Li5PuSe4 [Immm] | r2SCAN shifted to the HSE06 gap | refractive index along the a axis at 589 nm: 2.25 | refractive index n along [010] at λ = 589 nm: 2.16 | c-axis refractive index at 589 nm: 2.11
tetragonal potassium cobalt titanium oxide (KCoTiO4) [#82] | r2SCAN+U shifted to the HSE06 gap | refractive index at 589 nm (E ⊥ c): 1.91 | c-axis refractive index at 589 nm: 1.86
monoclinic RbC4O2N2H3S [#12] | r2SCAN shifted to the HSE06 gap | refractive index for 589 nm light polarised at an angle of 23° to the a-axis: 1.55 | refractive index n along [010] at λ = 589 nm: 1.97 | n at 589 nm along the indicatrix axis 13° from the crystallographic c axis: 2.01
tetragonal lithium thallium indium telluride (Li2TlInTe4) [#82] | r2SCAN shifted to the HSE06 gap + spin-orbit coupling | refractive index at 589 nm (E ⊥ c): 3.58 | c-axis refractive index at 589 nm: 3.55
monoclinic iron indium gallium fluoride (FeInGaF6) [#5] | r2SCAN+U shifted to the HSE06 gap | c-axis refractive index at 589 nm: 1.64 | refractive index n along [010] at λ = 589 nm: 1.65 | refractive index along the a axis at 589 nm: 1.65
NaPbIF2 [Cmcm] | r2SCAN shifted to the HSE06 gap | refractive index along the a axis at 589 nm: 2.11 | refractive index n along [010] at λ = 589 nm: 1.99 | c-axis refractive index at 589 nm: 2.08
monoclinic lithium strontium indium oxide (LiSrInO3) [#11] | r2SCAN shifted to the HSE06 gap | refractive index for 589 nm light polarised at an angle of 24° to the a-axis: 1.88 | n at 589 nm along the indicatrix axis 39° from the crystallographic c axis: 1.90 | refractive index n along [010] at λ = 589 nm: 1.91
Tutton salt Cs2Zn(SO4)2·6H2O | r2SCAN shifted to the HSE06 gap | refractive index for 589 nm light polarised at an angle of 32° to the a-axis: 1.53 | refractive index n along [010] at λ = 589 nm: 1.53 | n at 589 nm along the indicatrix axis 15° from the crystallographic c axis: 1.54; vs measured: refractive index 1.5048 (at 589 nm, middle principal value, 298 K)